Compound & Symmetry & System & Functional & Result \\
\hline
rhombohedral perovskite LaAlO$_3$ & - & hafnium–nitrogen defect pair (Hf$_{Al}$–N$_{O}$), charge state +2, C1 symmetry & DFT (r2SCAN) & d(N–O) at the defect 1.534 Å; total spin moment m$_{spin}$ 0 Bohr magnetons \\
theta-Al$_2$O$_3$ & No. 12 & magnesium–nitrogen defect pair (Mg$_{Al}$–N$_{O}$), charge state +1, 3-fold coordinated O site, C1 symmetry & HSE06 at r2SCAN's lattice & d(N–O) at the defect 1.373 Å \\